Simulation summary

transition-state theory on rev-vdW-DF2//r2SCAN+rVV10 predicts that the reaction Hf(MeCp)2Me(OMe) → C14H19HfO* + H* (by C-H scission; Hf(MeCp)2Me(OMe) = methoxo(methyl)bis(methylcyclopentadienyl)hafnium) at a full inhibitor layer of pyridine (bound by pyridine → pyridine*; 2.5 per nm²) on bare Ru(0001) surface (supercell area 1.57 nm², p_gas = 10 Pa) (remark: not checked against measurements; assumes that the H is carried off; the inhibitors move aside, over an unknown barrier; with estimated vibrations) has a log₁₀ of the net reaction rate per surface site (s⁻¹) at 150 °C, side reactions ignored of -9.9, a log₁₀ of the net reaction rate per surface site (s⁻¹) at 250 °C, side reactions ignored of -8.9 and a log₁₀ of the net reaction rate per surface site (s⁻¹) at 350 °C, side reactions ignored of -8.1.
transition-state theory on r2SCAN+rVV10 gives the reaction Mo(NtBu)2(NMe2)2 → Mo(NtBu)(NMe2)2* + NtBu* (Mo(NtBu)2(NMe2)2 = bis(tert-butylimido)bis(dimethylamido)molybdenum) at a full inhibitor layer of pyridine (bound by pyridine → C5H4N* + ½ H2; 4.7 per nm²), less one molecule per cell, on bare W(110) (1.48 nm² cell, gas at 10 Pa) (remark: not checked against measurements; from a constrained structure, not a true saddle; the final products' energy is unknown; the inhibitors move aside, over an unknown barrier; with estimated vibrations) a log₁₀ of the net reaction rate per surface site (s⁻¹) at 150 °C, side reactions ignored of -53.2, a log₁₀ of the net reaction rate per surface site (s⁻¹) at 250 °C, side reactions ignored of -44.3 and a log₁₀ of the net reaction rate per surface site (s⁻¹) at 350 °C, side reactions ignored of -38.3.
transition-state theory on r2SCAN+rVV10 gives the reaction [C5H7O2]* + MoF6 → F* + [C5H7O2]MoF5* at a full inhibitor layer of acetylacetone (enol) (bound by Hacac → C5H7O2* + H*; 0.7 per nm²) on amorphous SiO2 with 4.1 OH/nm² (supercell area 1.45 nm², p_gas = 10 Pa) (remark: not checked against measurements; a product has no bond to the surface, and might desorb; an unconfirmed saddle; one patch of a glass that a learned potential made; other bonds change too; the product can fall back, so it assumes a further step that takes 1 s; the slab has a lower form; with estimated vibrations) a log₁₀ of the net reaction rate per surface site (s⁻¹) at 250 °C, side reactions ignored of -4.7, a log₁₀ of the net reaction rate per surface site (s⁻¹) at 400 °C, side reactions ignored of -6.4 and a log₁₀ of the net reaction rate per surface site (s⁻¹) at 550 °C, side reactions ignored of -7.5.
transition-state theory on optB88-vdW//r2SCAN+rVV10 predicts that the reaction Mo(CO)6 → Mo(CO)5* + CO on TiN(111):F (one F in each N site of the next layer to grow) (supercell area 0.93 nm², p_gas = 10 Pa) (remark: r2SCAN+rVV10 missed its lab check on sticking probabilities; the saddle may be that of another motion) has a log₁₀ of the net reaction rate per surface site (s⁻¹) at 150 °C, side reactions ignored of -11.7, a log₁₀ of the net reaction rate per surface site (s⁻¹) at 250 °C, side reactions ignored of -9.2, a log₁₀ of the net reaction rate per surface site (s⁻¹) at 350 °C, side reactions ignored of -7.5 and a log₁₀ of the net reaction rate per surface site (s⁻¹) at 450 °C, side reactions ignored of -6.3.
transition-state theory on r2SCAN+rVV10 gives the reaction Ru(EtCp)2 → C14H17Ru* + H* (by C-H scission, and then H2O leaves to the gas; Ru(EtCp)2 = bis(ethylcyclopentadienyl)ruthenium) at a full inhibitor layer of (dimethylamino)trimethylsilane (bound by SiMe3(NMe2) + H* → SiC3H9* + C2H7N; 2.8 per nm²), less one molecule per cell, on OH-covered Cu2O(100) (5.6 bridging OH per nm²), a model for native Cu oxide (supercell area 1.43 nm², p_gas = 10 Pa) (remark: not checked against measurements; from a constrained structure, not a true saddle; the highest top is that of the by-product's leaving; the true top may be higher; with estimated vibrations) a log₁₀ of the net reaction rate per surface site (s⁻¹) at 150 °C, side reactions ignored of -11.2, a log₁₀ of the net reaction rate per surface site (s⁻¹) at 250 °C, side reactions ignored of -9.3 and a log₁₀ of the net reaction rate per surface site (s⁻¹) at 350 °C, side reactions ignored of -8.0.
transition-state theory on HSE06-D3(BJ)//r2SCAN+rVV10 predicts that the reaction O-H* + HfCl4 → O-HfCl3* + HCl at a full inhibitor layer of ethanol (bound by EtOH + OH* → C2H5O* + H2O; 5.4 per nm²) on amorphous Al2O3 with 7.2 OH/nm² (supercell area 1.11 nm², p_gas = 10 Pa) (remark: not checked against measurements; one patch of a glass that a learned potential made; the slab has a lower form; with estimated vibrations) has a log₁₀ of the net reaction rate per surface site (s⁻¹) at 150 °C, side reactions ignored of -1.0, a log₁₀ of the net reaction rate per surface site (s⁻¹) at 250 °C, side reactions ignored of -0.8 and a log₁₀ of the net reaction rate per surface site (s⁻¹) at 350 °C, side reactions ignored of -0.7.
transition-state theory on HSE06-D3(BJ)//r2SCAN+rVV10 gives the reaction C5H7O2* + H2O → Hacac + OH* at a full inhibitor layer of acetylacetone (enol) (bound by Hacac + NH2* → C5H7O2* + NH3; 3.4 per nm²) on non-crystalline Si3N4 with 4.3 surface NH2 and 4.3 surface NH per square nanometer (supercell area 1.16 nm², p_gas = 10 Pa) (remark: r2SCAN+rVV10 missed its lab check on layers' densities and losses; a higher saddle may lie on the way; its edge-sharing tetrahedra may be unusually reactive; one patch of a glass that a learned potential made; the loss may only thin the layer; the slab has a lower form) a log₁₀ of the net reaction rate per surface site (s⁻¹) at 150 °C, side reactions ignored of -7.5, a log₁₀ of the net reaction rate per surface site (s⁻¹) at 250 °C, side reactions ignored of -6.1, a log₁₀ of the net reaction rate per surface site (s⁻¹) at 350 °C, side reactions ignored of -5.1 and a log₁₀ of the net reaction rate per surface site (s⁻¹) at 450 °C, side reactions ignored of -4.4.
transition-state theory on rev-vdW-DF2//r2SCAN+rVV10 gives the reaction O-[C6H11]* + HfCp(NMe2)3 → O-Hf(C5H5)(NMe2)2* + [C6H11]NMe2 (HfCp(NMe2)3 = (cyclopentadienyl)tris(dimethylamido)hafnium) at a full inhibitor layer of 3-hexyne (bound by hexyne + H* → C6H11*; 2.5 per nm²) on amorphous HfO2 with 6.7 OH per nm² (1.19 nm² cell, gas at 10 Pa) (remark: not checked against measurements; a higher saddle may lie on the way; an unconfirmed saddle; one patch of a glass that a learned potential made; the separated products may be too high; with estimated vibrations) a log₁₀ of the net reaction rate per surface site (s⁻¹) at 150 °C, side reactions ignored of -29.5, a log₁₀ of the net reaction rate per surface site (s⁻¹) at 250 °C, side reactions ignored of -25.2 and a log₁₀ of the net reaction rate per surface site (s⁻¹) at 350 °C, side reactions ignored of -22.3.
transition-state theory on r2SCAN+rVV10 gives the reaction O-H* + HfCl4 → O-HfCl3* + HCl on disordered RuO2 layer on Ru(0001), with 3.8 OH per nm² (a model of ruthenium's native oxide) (1.57 nm² cell, gas at 10 Pa) (remark: this method missed its lab check on sticking probabilities; a structure isn't fully relaxed; includes a change of the surface's moments; one patch of a glass that a learned potential made; with estimated vibrations) a log₁₀ of the net reaction rate per surface site (s⁻¹) at 150 °C, side reactions ignored of -1.3, a log₁₀ of the net reaction rate per surface site (s⁻¹) at 250 °C, side reactions ignored of 1.3, a log₁₀ of the net reaction rate per surface site (s⁻¹) at 350 °C, side reactions ignored of 3.0 and a log₁₀ of the net reaction rate per surface site (s⁻¹) at 450 °C, side reactions ignored of 3.8.
transition-state theory on rev-vdW-DF2//r2SCAN+rVV10 predicts that the reaction [C8H17S]* + Ru(tmm)(CO)3 → [C8H17S]Ru(tmm)(CO)2* + CO (Ru(tmm)(CO)3 = tricarbonyl(trimethylenemethane)ruthenium) at a full inhibitor layer of 1-octanethiol (bound by OctSH → C8H17S* + ½ H2; 6.1 per nm²), less one molecule per cell, on bare Cu(111) (1.48 nm² cell, gas at 10 Pa) (remark: not checked against measurements; a structure isn't fully relaxed; from a constrained structure, not a true saddle; other bonds change too; the final products' energy is unknown; with estimated vibrations) has a log₁₀ of the net reaction rate per surface site (s⁻¹) at 150 °C, side reactions ignored of -35.8, a log₁₀ of the net reaction rate per surface site (s⁻¹) at 250 °C, side reactions ignored of -29.1 and a log₁₀ of the net reaction rate per surface site (s⁻¹) at 350 °C, side reactions ignored of -24.5.
transition-state theory on r2SCAN+rVV10 predicts that the reaction O-H* + HfCp(OMe)3 → O-Hf(OMe)3* + CpH (HfCp(OMe)3 = (cyclopentadienyl)trimethoxohafnium) on a-MoO3 with 4.1 OH/nm² (Mo native oxide model) (supercell area 1.46 nm², p_gas = 10 Pa) (remark: this method missed its lab check on sticking probabilities; includes a rearrangement of the surface; one patch of a glass that a learned potential made; with estimated vibrations) has a log₁₀ of the net reaction rate per surface site (s⁻¹) at 150 °C, side reactions ignored of 2.4, a log₁₀ of the net reaction rate per surface site (s⁻¹) at 250 °C, side reactions ignored of 3.9, a log₁₀ of the net reaction rate per surface site (s⁻¹) at 350 °C, side reactions ignored of 3.2 and a log₁₀ of the net reaction rate per surface site (s⁻¹) at 450 °C, side reactions ignored of 2.1.
transition-state theory on rev-vdW-DF2//r2SCAN+rVV10 predicts that the reaction Hf(NEtMe)4 → Hf(NEtMe)3* + NEtMe* (with further changes of bonds; Hf(NEtMe)4 = tetrakis(ethylmethylamido)hafnium) on hydroxylated m-ZrO2(-111) with 4.5 bridging OH/nm² (supercell area 1.33 nm², p_gas = 10 Pa) (remark: this method missed its lab check on sticking probabilities; a higher saddle may lie on the way; an upper limit; includes a rearrangement of the surface; no saddle was found; other bonds change too) has a log₁₀ of the net reaction rate per surface site (s⁻¹) at 150 °C, side reactions ignored of 4.1, a log₁₀ of the net reaction rate per surface site (s⁻¹) at 250 °C, side reactions ignored of 4.1, a log₁₀ of the net reaction rate per surface site (s⁻¹) at 350 °C, side reactions ignored of 4.0 and a log₁₀ of the net reaction rate per surface site (s⁻¹) at 450 °C, side reactions ignored of 4.0.
transition-state theory on HSE06-D3(BJ)//r2SCAN+rVV10 gives the reaction Ru(C6H6)(chd) → C12H13Ru* + H* (by C-H scission; Ru(C6H6)(chd) = (benzene)(1,3-cyclohexadiene)ruthenium) on amorphous WO3 with 4.1 OH/nm² (model of the native oxide on W) (supercell area 1.46 nm², p_gas = 10 Pa) (remark: r2SCAN+rVV10 missed its lab check on sticking probabilities; a lower path may exist; one patch of a glass that a learned potential made; the product can fall back, so it assumes a further step that takes 1 s; with estimated vibrations) a log₁₀ of the net reaction rate per surface site (s⁻¹) at 150 °C, side reactions ignored of -17.2, a log₁₀ of the net reaction rate per surface site (s⁻¹) at 250 °C, side reactions ignored of -16.9, a log₁₀ of the net reaction rate per surface site (s⁻¹) at 350 °C, side reactions ignored of -16.7 and a log₁₀ of the net reaction rate per surface site (s⁻¹) at 450 °C, side reactions ignored of -16.5.
transition-state theory on r2SCAN+rVV10 gives the reaction SiMe(NMe2)3 → SiMe(NMe2)2* + NMe2* (SiMe(NMe2)3 = tris(dimethylamino)(methyl)silane) on bare Mo(110) surface (supercell area 1.12 nm², p_gas = 10 Pa) (remark: this method missed its lab check on sticking probabilities; the saddle may be that of another motion) a log₁₀ of the net reaction rate per surface site (s⁻¹) at 150 °C, side reactions ignored of 4.3, a log₁₀ of the net reaction rate per surface site (s⁻¹) at 250 °C, side reactions ignored of 4.2, a log₁₀ of the net reaction rate per surface site (s⁻¹) at 350 °C, side reactions ignored of 4.2 and a log₁₀ of the net reaction rate per surface site (s⁻¹) at 450 °C, side reactions ignored of 4.2.
transition-state theory on ωB97M-V//r2SCAN+rVV10 predicts that the reaction Si-H* + Mo(MeCp)(CO)2(NO) → Si-Mo(CO)2(NO)* + MeCpH (Mo(MeCp)(CO)2(NO) = dicarbonyl(methylcyclopentadienyl)(nitrosyl)molybdenum) on 2×1-reconstructed Si(100) with both atoms of each dimer terminated by one H apiece (supercell area 1.18 nm², p_gas = 10 Pa) (remark: r2SCAN+rVV10 missed its lab check on sticking probabilities; with estimated vibrations) has a log₁₀ of the net reaction rate per surface site (s⁻¹) at 150 °C, side reactions ignored of -23.2, a log₁₀ of the net reaction rate per surface site (s⁻¹) at 250 °C, side reactions ignored of -19.0, a log₁₀ of the net reaction rate per surface site (s⁻¹) at 350 °C, side reactions ignored of -16.1 and a log₁₀ of the net reaction rate per surface site (s⁻¹) at 450 °C, side reactions ignored of -14.0.